Simulation summary

K2Ca(SO4)2·H2O [P21/m]; r2SCAN+rVV10; magnetic moment per atom: 0.00 Bohr magnetons per atom
Si$_{3}$BN$_{5}$ [R-3]; r2SCAN+rVV10; magnetic moment per atom: 0.00 Bohr magnetons per atom
Ag$_{2}$BiIO$_{6}$ [P-1]; r2SCAN+rVV10; magnetic moment per atom: 0.00 Bohr magnetons per atom
ZnNi2GeO5 [R-3m]; r2SCAN+U; magnetic moment per atom: 0.11 Bohr magnetons per atom
MgSi$_{5}$ [Pbcm]; DFT-r2SCAN; magnetic moment per atom: 0.00 Bohr magnetons per atom
BaMg$_{2}$Sb$_{2}$ [P-3m1]; HSEsol; magnetic moment per atom: 0.00 Bohr magnetons per atom
AuGaSiF$_{6}$ [P2$_{1}$/c]; DFT-r2SCAN; magnetic moment per atom: 0.00 Bohr magnetons per atom
Li$_{3}$MoN$_{3}$ [Cc]; r2SCANh; magnetic moment per atom: 0.00 Bohr magnetons per atom